{"formula": "Na3YO3", "sg": "Pm-3m", "case": "on the lattice of Na3LaO3", "xc": "r2SCAN meta-GGA", "mean nearest-neighbour (NN) spacing [Å]": 2.429, "mean distance between the yttrium site and the 6 closest atoms [Å]": 2.429}
{"formula": "BaRhO6I", "sg": "P312", "case": "+4.5% shear strain between [11-20] and [0001]", "xc": "r2SCAN meta-GGA", "mean nearest-neighbour (NN) spacing [Å]": 2.005, "smallest first-neighbour distance of iodine [Å]": 1.911, "distance from I to its farthest first-shell neighbor [Å]": 1.915}
{"formula": "In3P2", "sg": "R-3m", "case": "on the lattice of In3As2", "xc": "r2SCAN meta-GGA", "mean nearest-neighbour (NN) spacing [Å]": 2.770, "mean distance between the phosphorus site and the 6 closest atoms [Å]": 2.799}
{"formula": "Ba3Lu4O9", "sg": "R3", "case": "+2.4% biaxial strain in the (10-10) plane, other dimensions held", "xc": "r2SCAN meta-GGA", "mean nearest-neighbour (NN) spacing [Å]": 2.304, "smallest first-neighbour distance of oxygen [Å]": 2.173, "distance from O to its farthest first-shell neighbor [Å]": 2.414}